DFT results

MACE-MPA-0 (machine-learned potential) run on Co2Ag (space group P4/mmm, tetragonal) (remark: without LO-TO splitting) finished: highest optical phonon frequency at Γ = 256 cm⁻¹